amorphous HfO2 with 6.7×10¹⁴ OH/cm², reaction [C7H5O2]* + Hf(NMe2)4 → NMe2* + [C7H5O2]Hf(NMe2)3* (Hf(NMe2)4 = tetrakis(dimethylamido)hafnium) at a full inhibitor layer of benzoic acid (bound by PhCOOH + OH* → C7H5O2* + H2O; 5.0 per nm²), 1.19 nm² cell, gas at 10 Pa by transition-state theory on HSE06-D3(BJ)//r2SCAN+rVV10 (remark: not checked against measurements; from a constrained structure, not a true saddle; one patch of a glass that a learned potential made; the final products' energy is unknown; with estimated vibrations) => log10 of the net rate per site in s⁻¹ at 150 °C, for this reaction in the absence of competing ones -81.1, log10 of the net rate per site in s⁻¹ at 250 °C, for this reaction in the absence of competing ones -67.1, log10 of the net rate per site in s⁻¹ at 350 °C, for this reaction in the absence of competing ones -57.5